Computed values

According to r2SCAN, an O vacancy decorated with 2 H atoms in the interfacial region of orthorhombic Hf0.5Zr0.5O2(100) on amorphous SiO2 (0.3 Å into the orthorhombic Hf0.5Zr0.5O2 from interface 1) (remark: one site in one model; a metastable level in HSE06; the passivant doesn't stay bonded at the defect; its depth differs with its charge; the same calculation in HSE06 missed its lab check) has a trap energy above the o-Hf0.5Zr0.5O2 valence band maximum, +3/+2 transition of 0.05 eV.
According to r2SCAN, an O vacancy decorated with 2 H atoms in the interfacial region of orthorhombic Hf0.5Zr0.5O2(100) on amorphous Al2O3 (0.7 Å into the amorphous Al2O3 from interface 1) (remark: one site in one model; the same calculation in HSE06 missed its lab check) has a trap energy above the o-Hf0.5Zr0.5O2 valence band maximum, +2/0 transition of 3.03 eV.